DFT results

F₄LiMn (space group P2₁/c, monoclinic), (110) slab, 8.5 Å film by LDA+U → net magnetic moment 0.67 μB per atom
Co₄Fe₃, (001)-oriented film, about 10 Å thick ({100} on the underlying cubic axes), with Pd for the outermost Co by vdW-DF-cx+SOC → net magnetic moment 1.78 μB per atom
MnPt5Ni6 (space group Cmmm), (010) surface, 16.8 Å film by r²SCAN → net magnetic moment 0.91 μB per atom
CoIr₃ (space group Imm2, orthorhombic), (100) slab, 4.0 Å film by HSE12s → net magnetic moment 1.06 μB per atom